First-principles data

Crystal & Symmetry & Case & Theory & Remark & Result \\
\hline
wurtzite aluminum nitride & P6$_{3}$mc & P$_{\mathrm{Al}}$, charge 0, atom: Al with 5 N at 1.94 to 2.06 Å, 4.8 Å from the defect & DFT (r2SCAN) & - & ground-state partial charge on aluminum from Bader analysis 2.42 e; Δq$_{Bader}$(Al) relative to the pristine bulk 0.02 e \\
non-crystalline Al$_{2}$O$_{3}$ carrying 7.2 OH per nm² of surface & - & surface Al atom (bonded to 5 O, and to N of the adsorbate; 2.0 Å below the adsorbate-free surface's top heavy atom) beside intact adsorbed N2H4, adsorption density 0.90 nm⁻² & r2SCAN on r2SCAN+rVV10 geometries & one small patch, and a learned potential made the glass; the surface is metastable, as it has a lower form & initial-state Bader charge of Al (no core hole) 2.51 e; Bader charge on core-ionised Al, counting the hole's positive charge 2.94 e \\